First-principles data

amorphous InGaZnO4 of low density (5.53 g/cm³), defect-free, quenched sample 8 / LAK ΔSCF on r2SCAN geometries (remark: such values missed their lab check; a learned potential made the glass) / shift in mean XPS binding energy difference (O 1s − In 3d), referenced to crystalline In2O3 0.23 eV / change in mean [BE(O 1s) − BE(Ga 2p)] vs. crystalline β-Ga2O3 -0.28 eV / shift in mean XPS binding energy difference (O 1s − Zn 2p), referenced to crystalline ZnO -0.15 eV